crystal & space group & method & magnitude of the lattice energy [kJ mol⁻¹] \\
\hline
P4O3S6 & P21/m & r²SCAN+rVV10 & 119.5 \\
SiC$_{6}$P$_{2}$H$_{18}$Cl$_{4}$ & P2$_{1}$/c & r²SCAN+rVV10 & 139.8 \\
C$_{2}$H$_{2}$N$_{6}$ & P2$_{1}$/c & r²SCAN+rVV10 & 148.1 \\